Task: estimate the PBEsol result for SnMgCSe in Amm2, orthorhombic.
Answer: mean atomic volume 20.9 Å^3/atom

Task: estimate the rev-vdW-DF2 result for TiPt3TeSe7 in Cm, monoclinic.
Answer: mean atomic volume 22.1 Å^3/atom